Formula, Theory, Valence offset (film less substrate) [eV], Conduction offset (film less substrate) [eV]
Cmce P(010) on I4/mmm CaO2(001), r2SCAN+rVV10 with HSE06 band edges, 1.28, -3.44